Calculated properties

We ran r2SCAN on the (10-10) facet of rhombohedral Mo3Si2V3 [R32, rhombohedral] (9.7 Å thin film) and found that its E_surf is 2.98 J m⁻².
We ran MACE-MPA-0 (machine-learned potential) on the (010) facet of monoclinic AlAs3Ga2 [Cc, monoclinic] (10.4 Å thin film) and found that its E_surf is 0.56 J m⁻².
We ran HSE06 on the (11-20) facet of trigonal CuScSe2 [P3m1, trigonal] (7.8 Å thin film) and found that its nearest-neighbor distance averaged over all atoms is 2.447 Å, its vertical distance between the film's topmost and bottommost nuclei is 6.304 Å and its separation of the closest pair of atoms is 2.385 Å.
We ran HSE06 on the (010) facet of monoclinic Hf2N2O [P21/m, monoclinic] (3.4 Å thin film) and found that its ionization energy is 5.53 eV.
We ran PBEsol+D3(BJ) on a neutral thallium monovacancy (V(Tl)) in cubic Hg2LaTl [Fm-3m, cubic] (supercell size: 32 atoms) and found that its D(E) averaged from about 0.4 eV below to about 0.4 eV above E_F is 0.482 states/eV per atom.
We ran HSE06+D3(BJ) on neutral antisite tungsten on the titanium sublattice (W(Ti)) in orthorhombic MoS8Ti2W [Imm2, orthorhombic] (relative to the pure elements, supercell of 24 atoms) (remark: doubtful: it includes the strain energy of another functional's geometry) and found that its defect formation enthalpy ΔH_f is 2.25 eV.
We ran r2SCAN+D4 on the (100) facet of tetragonal Cd2SeTe [P4/nmm, tetragonal] (8.3 Å thin film) and found that its calculated band gap E_g is 1.33 eV.
When the (110) facet of cubic HfIr2Zn [Fm-3m, cubic] (4.4 Å thin film) is calculated with HSE06, the WF is 4.43 eV.
When nickel at the platinum position (Ni(Pt)) in A15 Nb3Pt [Pm-3n, cubic] (1 in every 8 substituted) is calculated with r2SCAN, the substitution energy E_sub is 1.54 eV.
When the neutral hydrogen interstitial (H(i)) in tetragonal Ca6LaTe8 [I4/mmm, tetragonal] (supercell size: 30 atoms) is calculated with r2SCAN+SOC, the D(E) averaged from about 0.4 eV below to about 0.4 eV above E_F is 0.247 states/eV per atom.
We ran LDA on the (110) facet of monoclinic AlBiTe3 [P21/m, monoclinic] (11.1 Å thin film) and found that its electron affinity χ is 4.46 eV.
When Cu4Tl3InTe8 [C2] is calculated with LDA (remark: doubtful: it includes the strain energy of another functional's geometry), the enthalpy of mixing ΔH_mix from the I-42d end members CuInTe2 and CuTlTe2 is 0.527 meV/atom.
We ran r2SCAN+rVV10 on the neutral hydrogen interstitial (H(i)) in trigonal AlCu2Ni3 [P-3, trigonal] (relative to the pure elements, supercell of 36 atoms) and found that its defect formation enthalpy ΔH_f is -0.48 eV.
When neutral antisite lanthanum on the aluminum sublattice (La(Al)) in cubic Al2LaSc [Fm-3m, cubic] (supercell size: 64 atoms) is calculated with r2SCAN+SOC, the D(E) averaged from about 0.4 eV below to about 0.4 eV above E_F is 0.495 states/eV per atom.
When Au substituting for Ru (site 8 of 9) in Ru9Ir7 [P3m1] (3.7% Au) is calculated with HSE06, the D(E) averaged from about 0.4 eV below to about 0.4 eV above E_F is 0.719 states/eV per atom.
When silver at the indium position (Ag(In)) in cubic In2Zn [Fm-3m, cubic] (1 in every 16 substituted) is calculated with TM (remark: doubtful: it includes the strain energy of another functional's geometry), the substitution energy E_sub is 0.21 eV.
When an atomically thin sheet of hexagonal molybdenum ditelluride (MoTe2) [P-6m2, hexagonal] (4 monolayers) is calculated with LAK (remark: doubtful), the harmonic mean of the directional hole effective masses is 0.618 m0.
We ran PBE0@PBE on the (001) facet of rocksalt silver(I) chloride (13.6 Å thin film) and found that its ionization energy is 7.01 eV. Measurements on AgCl (Fm-3m) find an ionisation energy of 6 eV (photoemission threshold).
We ran r2SCAN on copper at the zinc position (Cu(Zn)) in cubic O4Sc2Zn [Fd-3m, cubic] (1 in every 4 substituted) and found that its calculated widest gap in the density of states around E_F is 2.451 eV and its calculated gap between the highest occupied and lowest unoccupied levels is 0.520 eV.
When the (110) surface of Pd5Au4Bi [P4/mmm] (7.1 Å film) is calculated with WC (remark: doubtful: it includes the strain energy of another functional's geometry), the E_surf is 1.19 J m⁻².
We ran r2SCAN+rVV10 on orthorhombic CrLaS3 [Pnma, orthorhombic] and found that its net magnetization is 0.60 μB per atom.
When a neutral gallium monovacancy (V(Ga)) (5-fold site) in tetragonal Au2BaGa2 [P4/nmm, tetragonal] (relative to the pure elements, supercell of 40 atoms) is calculated with HSE06 (remark: doubtful: it includes the strain energy of another functional's geometry), the defect formation enthalpy ΔH_f is 0.77 eV.
When a neutral C vacancy in TiVCSi [Pmm2] (32-atom cell, from the pure elements) is calculated with HSE06 (remark: doubtful: it includes the strain energy of another functional's geometry), the defect formation enthalpy ΔH_f is 1.32 eV.
When tetragonal Ce2Cu2Mg [P4/mbm, tetragonal] is calculated with HSE06, the calculated band gap E_g is 0.00 eV.
When tetragonal Al5BaSc4 [P4/mmm, tetragonal] is calculated with rev-vdW-DF2 (remark: doubtful: it includes the strain energy of another functional's geometry), the formation energy from the elements is -0.38 eV per atom.
We ran PBEsol on La6Ni4N6SbP3 [Amm2] and found that its cell volume per atom is 15.8 Å³ per atom.
We ran PET-OMAD-S (machine-learned potential) on lithium at the gallium position (Li(Ga)) in monoclinic Ca2Cu3Ga2 [C2/m, monoclinic] (1 in every 8 substituted) and found that its substitution energy E_sub is 0.93 eV.
When Ba3RuN3 [P63/m] is calculated with PET-OMat-S (machine-learned potential), the formation energy from the elements is -0.51 eV per atom.
When the (110) facet of tetragonal CdPb4S5 [I4, tetragonal] (6.5 Å thin film) is calculated with PET-OMat-S (machine-learned potential), the E_surf is 0.16 J m⁻².
When Hf6In2N [Fm-3m] is calculated with r2SCAN, the D(E) averaged from about 0.4 eV below to about 0.4 eV above E_F is 0.748 states/eV per atom, the shear modulus (VRH average) is 45.08 GPa, the modulus of elasticity (Hill average) is 121.9 GPa, the elastic modulus C11 is 166.5 GPa, the elastic modulus C12 is 122.5 GPa and the elastic modulus C44 is 72.54 GPa.
We ran PBEsol on RhPdZnGa [P4mm] (remark: without LO-TO splitting) and found that its maximum zone-center phonon frequency (no LO-TO splitting) is 221 1/cm.
When a sheet of TeAsCl [P63mc] (2 layers) is calculated with HISS (remark: doubtful), the electron affinity χ is 7.08 eV.